Within r²SCAN+rVV10, atomic N adsorbed on diamond(100)-(2×1), with one H on each dimer atom (coverage 0.99 per nm², reacted: NH (with H from the surface, on C)) (remark: not checked against measurements; other products may be lower) is found to have a reactive chemisorption energy, gas-phase reference (negative = exothermic) of -3.02 eV.

bond scission of OH⁺ in vacuum leading to separated O⁺ and H was studied in ωB97M-V//ωB97X-D3(BJ) (remark: not checked against measurements), where its dissociation energy D_0 equals 5.20 eV.

An O atom (neighbours Ga at 1.94 Å (which has 5 O), Ga at 1.97 Å (3 O), Zn at 1.99 Å (4 O), Zn at 2.15 Å (5 O); 2.97 Å from the defect) at an O vacancy (charge +1; the missing O was bonded to 1 In and 2 Ga; nearest metals Ga at 1.7 Å, In at 2.0 Å, Ga at 2.4 Å, Zn at 2.7 Å and Ga at 3.6 Å) in non-crystalline In–Ga–Zn oxide with [In]:[Ga]:[Zn] = 1:2:1 was studied in HSE06 on r²SCAN geometries (remark: a learned potential made the glass; this form is never the stable one in HSE06), where its s contribution to the local spin moment in the PAW sphere equals 0.004 electrons and its np↑ − np↓ within the atomic PAW sphere equals 0.047 electrons.

Zn/Nb co-doped rocksalt GaN with 25% Zn and 12.5% Nb on the cation sites (zero stress, one Ga₃₀Zn₁₂Nb₆N₄₈ special quasirandom structure (SQS)) was studied in LDA (remark: not checked against measurements), where its unit-cell edge length a equals 4.247 Å.

Within RPBE//rev-vdW-DF2, SiH* on Si-terminated TiSi₂(021) (C49 phase, cell with a < c < b) (remark: the same calculation in rev-vdW-DF2 missed its lab check) is found to have an E_form using SiH₄ gas and H₂ gas as references of -0.37 eV.

Within GGA-PBEsol, NaCl-type AlN with Y substituting 16.7% of the cations (zero stress, one Al₄₀Y₈N₄₈ special quasirandom structure (SQS)) (remark: not checked against measurements) is found to have a unit-cell edge length a of 4.230 Å.

A Hf atom (bonded to 2 H at 1.92 to 2.00 Å and 6 O at 2.09 to 2.57 Å; bonded to the added H; 1.3 Å into the monoclinic HfO2 from the interface) at an O vacancy with added 2 H (charge -2; 1.2 Å into the monoclinic HfO2 from the interface) in a stack of layer of (001)-oriented m-HfO₂ with an amorphous SiO₂ underlayer was studied in HSE06 ΔSCF (remark: atoms' shifts narrowly missed their lab check; one small model of the interface; the frozen core made Hf's shifts 21% too large in test molecules), where its EB(Hf 4f) − mean EB(Hf 4f, interior of defect-free monoclinic HfO₂) equals -1.94 eV.

Ti₃Sr₄O₁₀ (Cmce, #64) was studied in GGA-PBEsol (remark: the same calculation in r2SCAN+rVV10 missed its lab check; a very soft mode makes the permittivity uncertain along one axis; functionals disagree over twofold along one direction; the soft mode is very sensitive to the pseudopotentials), where its ε(0) (at 0 K) equals 492.0.

One Xe atom in OH-containing amorphous SiO₂ (OH/Si molar ratio 1/6, cell composition Si₃₆O₇₅H₆) (at one cell's limiting aperture, a ring window of 10 Si and 10 O atoms, centered 2.01 Å from the closest atom of the undeformed glass, nearest contact Xe–O 2.88 Å) was studied in PBE0-D3(BJ) on r²SCAN+rVV10 geometries (remark: not checked against measurements; the glass is a bond-switching model), where its energy barrier for permeation from the gas phase to the highest saddle point on the most favourable path through the glass equals 1.91 eV and its bottleneck energy of the easiest diffusion path through the glass, relative to the most stable site equals 2.36 eV.

the gas-phase dissociation SeH(iPr) → SeH + iPr was studied in B2GP-PLYP-D3(BJ)//ωB97X-D3(BJ) (remark: not checked against measurements), where its bond dissociation energy at 0 K equals 2.52 eV.

The reaction [C4H12NSi]* + Ru(cymene)(chd) → [C4H12NSi]Ru(cymene)* + chd (Ru(cymene)(chd) = (1,3-cyclohexadiene)(p-cymene)ruthenium) at a full inhibitor layer of bis(dimethylamino)dimethylsilane (bound by SiMe2(NMe2)2 + H* → SiC4H12N* + C2H7N; 2.1 per nm²) on amorphous SiO2 with 4.1 OH per nm² (1.45 nm² cell) was studied in r²SCAN+rVV10 (remark: not checked against measurements; a spectator ligand has slipped on or left its metal; one patch of a glass that a learned potential made; the slab has a lower form), where its reaction energy from the separated reactants to the separated products equals 2.65 eV.

Within LAK with a full core hole on r²SCAN geometries, an O atom (neighbours Ga at 1.84 Å (which has 4 O), Ga at 1.86 Å (4 O), In at 2.18 Å (5 O)) in amorphous InGaZnO₄ cooled from the melt at 270 K/ps (pristine, quenched model 4, 1 eV broadening, energies calibrated against the measured ZnO peak) (remark: not checked against measurements; a learned potential made the glass) is found to have an O K-edge XAS peak cross-section (1st of 2 peaks) of 0.98 Mb and a σ_peak (O K-edge, 2nd of 2 peaks) of 1.09 Mb.

a-In-Ga-O (In:Ga = 3:1) containing an H_i defect (q = +1, O–H group with O–Ga = 2.09 Å, O–In = 2.18, 2.27 Å, H···O = 2.0 Å to the next O) was studied in r²SCAN (remark: a learned potential made the glass; this method's wavenumbers just missed their lab check), where its calculated harmonic O-H stretch frequency equals 3554 1/cm, its O-H bond length equals 0.974 Å and its Bader net charge on hydrogen equals 0.61 e.

Within r²SCAN, a defect pair of Sn replacing Ga and a vacant Ga site (Sn_Ga–Va_Ga) in GaN (net magnetization 3 μB (q = +1), 2 μB (q = 0)) (remark: the spin is unsure; such energies were too low in their lab check) is found to have a vertical emission energy for radiative capture of an electron by the defect in charge state +1 of 1.60 eV and a vertical photoionisation energy for hole release from charge state +1 of 0.77 eV.

A defect pair of P replacing Si and a C self-interstitial (P_Si–Cᵢ) in 4H-SiC (4H polytype, charge +1, spin 1, on the hexagonal site of Si, about Cs symmetry, nucleus: C with 4 Si at 1.84 to 1.90 Å, 3.67 Å from the atom with the most spin, mean of 2 alike) was studied in r²SCAN on HSE06 geometries (remark: in a test radical the isotropic part was over 25% off the all-electron value), where its ¹³C isotropic hyperfine parameter a_iso equals 14.6 MHz and its dipolar part of the ¹³C hyperfine interaction, (A∥ − A_iso)/2 equals 1.73 MHz.

The reaction Al-O + H2O → Al-OH + H-O of one molecule with one Al-O bond in amorphous Zr2Al2O7 (at one 1.82 Å bond picked as typical, with the attacked Al bonded to 5 O, and the leaving O to 1 Al and 2 Zr at angles of 108° and 136° to the bond, in the product) was studied in r²SCAN+rVV10 (remark: a learned potential made the glass; other bonds change too; the attacked bond doesn't fully break), where its r(Al_attacked–O_leaving) equals 1.98 Å, its distance from the molecule-derived O to the attacked Al site equals 2.06 Å, its distance between the attacking molecule's oxygen and the transferring hydrogen equals 3.52 Å and its r(leaving O···transferred H) equals 0.98 Å.